| compound | theory | remark | net magnetic moment from spin at q = 0 [Bohr magnetons] |
|---|---|---|---|
| single Se interstitial in the interior of a freestanding, 2% biaxially compressed 2H-WSe2 monolayer | HSE | the same atoms are lower as another defect; may be a broken-symmetry spin state; such sites, shapes and spins missed their lab check | 0.0 |